DFT results

Task: estimate the r2SCAN result for a neutral silver vacancy (next to 2 Ag, 6 In and 2 Sn) in Ag<sub>3</sub>In<sub>5</sub>Sn in Cm (27-atom cell).
Answer: mean outward shift of the defect site's first shell of neighbours -0.088 Å and largest shift of a host atom 0.217 Å

Task: estimate the r2SCAN result for a neutral tellurium vacancy (8-fold site) in Y<sub>7</sub>Au<sub>2</sub>Te<sub>2</sub> in Imm2 (33-atom cell).
Answer: mean outward shift of the defect site's first shell of neighbours -0.046 Å and largest shift of a host atom 0.076 Å

Q: What does r2SCAN give for a neutral N vacancy in Ni3N in P6322 (24-atom cell)?
A: The mean outward shift of the defect site's first shell of neighbours is -0.048 Å and the largest shift of a host atom is 0.060 Å.

Q: What does r2SCAN give for a neutral gallium vacancy (6-fold site) in Ca<sub>3</sub>Cu<sub>2</sub>Ga<sub>9</sub> in C2/m (28-atom cell)?
A: The mean outward shift of the defect site's first shell of neighbours is 0.041 Å and the largest shift of a host atom is 0.324 Å.

Q: What does r2SCAN give for a neutral aluminum vacancy (site 2 of 5) in GaAl<sub>5</sub>P<sub>3</sub>As<sub>3</sub> in Pm (24-atom cell)?
A: The mean outward shift of the defect site's first shell of neighbours is -0.023 Å and the largest shift of a host atom is 0.067 Å.

Task: estimate the r2SCAN result for a neutral arsenic vacancy (site 3 of 3) in InGa<sub>4</sub>As<sub>5</sub> in I-4m2 (30-atom cell).
Answer: mean outward shift of the defect site's first shell of neighbours -0.065 Å and largest shift of a host atom 0.578 Å

Task: estimate the r2SCAN result for a neutral aluminum vacancy (next to 8 Al and 4 Ti) in HfGa2-type TiAl<sub>2</sub> (24-atom cell).
Answer: mean outward shift of the defect site's first shell of neighbours -0.005 Å and largest shift of a host atom 0.068 Å

Task: estimate the r2SCAN result for a neutral iron-on-aluminum antisite defect (next to 10 Fe) in Fe<sub>10</sub>GaAl<sub>5</sub> in C2 (32-atom cell) (remark: doubtful: the cells may differ in a second way, such as a distortion that only some of them made, so their differences needn't come from the stated change).
Answer: mean outward shift of the defect site's first shell of neighbours -0.031 Å and largest shift of a host atom 0.282 Å

Q: What does PBEsol give for a neutral Y vacancy in YCu4Ga in Cmmm (36-atom cell)?
A: The mean outward shift of the defect site's first shell of neighbours is -0.040 Å and the largest shift of a host atom is 0.226 Å.

Q: What does r2SCAN give for a neutral copper vacancy in SrCuSi<sub>3</sub> in I4mm (25-atom cell)?
A: The mean outward shift of the defect site's first shell of neighbours is -0.024 Å and the largest shift of a host atom is 0.198 Å.

Task: estimate the r2SCAN result for a neutral Pd-on-Ti antisite in Ti2MoPd in Fm-3m (32-atom cell).
Answer: mean outward shift of the defect site's first shell of neighbours 0.034 Å and largest shift of a host atom 0.067 Å

Q: What does r2SCAN give for a neutral zirconium-on-nickel antisite defect in Zr<sub>4</sub>NiCu in I422 (24-atom cell)?
A: The mean outward shift of the defect site's first shell of neighbours is 0.117 Å and the largest shift of a host atom is 0.134 Å.